Simulation summary

DFT-r2SCAN predicts that Al6ScY2 [P6/mmm] has an EFG Vzz (Y) of -5.55 ×10²¹ V/m², an electric field gradient asymmetry η at the yttrium nucleus of 0.00, an EFG Vzz (Sc) of -2.25 ×10²¹ V/m², an electric field gradient asymmetry η at the scandium nucleus of 0.00, a Sc quadrupolar coupling magnitude of 12.0 MHz and a Sc NQR frequency ν_NQR (highest line) of 2.56 MHz.
DFT-r2SCAN predicts that CuNiMg2Ge2 [Ibam] has a mean Bader atomic volume of magnesium of 6.3 Å3, a mean Bader atomic volume of nickel of 14.5 Å3, a mean Bader atomic volume of copper of 14.8 Å3 and a mean Bader atomic volume of germanium of 26.9 Å3.
DFT-HSE06 predicts that HgCdTe2 [Cm] has a computed band gap of 0.73 eV.
DFT-r2SCAN gives Zr3Au2Ga4 [C2/m] a plasma energy of 3.31 eV, a root mean square (RMS) electron velocity on the Fermi surface of 4.10 ×10⁵ m/s, a ρλ of 19.5 ×10⁻¹⁶ Ω m², a smallest intraband plasma frequency of 2.89 eV, a maximum plasma frequency of 4.01 eV and a ρ0λ along the best axis of 14.6 ×10⁻¹⁶ Ω m².
DFT-r2SCAN gives half-Heusler BiPdDy a Dy 5d orbital occupancy per atom of 2.0, an occupied Dy 5d band center relative to the valence band maximum of -2.88 eV, a Pd 4d orbital occupancy per atom of 9.3, an occupied Pd 4d band center relative to the valence band maximum of -3.84 eV, a Bi 6s orbital occupancy per atom of 1.6 and an occupied Bi 6s band center relative to the valence band maximum of -11.65 eV.
DFT-r2SCAN predicts that In5Pt3Ba2 [Ibam] has a Pt–In nearest-neighbor distance of 2.69 angstrom and a Ba–Pt nearest-neighbor distance of 3.51 angstrom.
DFT-r2SCAN gives aluminum tantalate [Pnc2] an Al–O nearest-neighbor distance of 1.86 angstrom and a Ta–O nearest-neighbor distance of 1.90 angstrom.
DFT-r2SCAN gives BaPd4Zn8 [I4/mmm] a real dielectric function ε1(633 nm) of -9.3 and an ε2 at 633 nm of 13.
DFT-r2SCAN gives Ir2NiGe3 [R-3c] an Ir–Ge nearest-neighbor distance of 2.47 angstrom and a Ni–Ge nearest-neighbor distance of 2.50 angstrom.
DFT-r2SCAN predicts that Zn3PdSr [Cmcm] has a bulk resistivity times mean free path along the axis where the product is largest of 21.0 ×10⁻¹⁶ Ω m².
DFT-r2SCAN gives Ti3CuO [Cmcm] a cell volume per atom of 13.0 Å^3/atom.
DFT-r2SCAN predicts that RhY5Se4 [I4/mmm] has an interband ε2 averaged over 800–2500 nm of 20.